Rb2Se5 [P212121], (101) surface, ending in Se over Se, Se and RbSe, from the bulk band edges; HSE06 hybrid DFT; ionization potential: 5.01 eV
monoclinic CrF2 [P21/c, monoclinic]; r²SCAN+U; theoretical least direct gap: 2.02 eV